CCSD(T)//ωB97X-D3(BJ) run on formation of the AlBr2⁺/F⁻ ion pair in electron collisions with free AlFBr2 molecules (remark: not checked against measurements) finished: thermochemical threshold energy at 0 K = 10.80 eV